- In-Ga-Zn oxide (amorphous, 4:1:1 metal atomic ratio), O atom (bonded to 3 In and 1 Zn at 1.97 to 2.17 Å), no defects, quench #6: HSE06 on r2SCAN geometries (remark: such values missed their lab check; a learned potential made the glass) ¹⁷O quadrupolar coupling constant C_Q 2.03 MHz
- Si-Si back-bond oxidation of edge SiHF-Si on an H-saturated Si10 cluster mimicking a (100) silicon face, by peroxyacetic acid and HF in water, explicit solvation +3 H2O, 1 M etchant, components pre-bound, alternative to the lowest path located, one-step oxidation: PBE0-D3(BJ)/SMD//B3LYP-D4 (remark: this method missed its lab check) Δ‡G at 25 °C (greatest increase from the reactants or any preceding local minimum) 73.0 kJ/mol